Computed values

compound, system, functional, remark, in-plane surface stress τ in the direction of the 6.76 Å cell vector (positive in tension) [N/m], "transverse surface stress (90° to the 6.76 Å cell axis, tensile > 0) [N/m]", absolute value of the shear surface stress τ_xy with x parallel to the 6.76 Å lattice vector [N/m]
a free-standing (-111) film of 6 cation layers cut from monoclinic (P21/c) ZrO2, with 2 H2O taken up on each face per 44 Å² cell, r²SCAN+rVV10, not checked against measurements, 1.74, 2.11, 0.60